Simulation summary

Within DFT-LDA, rhombohedral SnNa2GeCl6 (#146) (under uniaxial strain of -0.5% in the [1-100] direction) is found to have an energy relative to the unstrained structure of 0.013 meV per atom and a tension-positive uniaxial stress of -0.041 GPa.
tetragonal Y4SiGeS2 (#119) was studied in PET-OMat-S (machine-learned potential), where its bulk modulus equals 73 GPa.
Within optB86b-vdW, Ti3Zn6Si2Ge (C2/m) (remark: doubtful: it includes the strain energy of another functional's geometry) is found to have a ΔHf of -0.32 eV atom⁻¹.
trigonal intermetallic RhCu2Al2 (#156) was studied in DFT (r2SCAN), where its electronic DOS in a window of about ±0.2 eV centered on the Fermi energy equals 0.410 states/eV per atom.